| formula | symmetry | system | theory | remark | result |
|---|---|---|---|---|---|
| strontium calcium oxide (SrCa5O6) | C2/m, monoclinic | n-type carriers | r²SCAN with spin–orbit coupling | - | S (900 K, doping 1e+18 cm⁻³) -672 uV/K; S (900 K, doping 1e+19 cm⁻³) -474 uV/K; S (900 K, doping 1e+20 cm⁻³) -278 uV/K; S (900 K, doping 1e+21 cm⁻³) -106 uV/K |
| C15 SrAl2 | - | - | r2SCAN | - | phonon energy at which the cumulative resistivity at 77 K reaches 50% of its total 18 meV |
| InSb-IV | Cmcm, orthorhombic | - | r2SCAN | - | ρ(300 K) 28.0 μΩ·cm |
| calcium silver bismuth fluoride (CaAgBiF6) | P4_2nm, tetragonal | n-type carriers | r²SCAN with spin–orbit coupling | The electrons are so heavy that they may hop rather than move in bands, which the calculation assumes | S (300 K, doping 1e+18 cm⁻³) -754 uV/K; S (300 K, doping 1e+19 cm⁻³) -555 uV/K; S (300 K, doping 1e+20 cm⁻³) -358 uV/K; S (300 K, doping 1e+21 cm⁻³) -164 uV/K |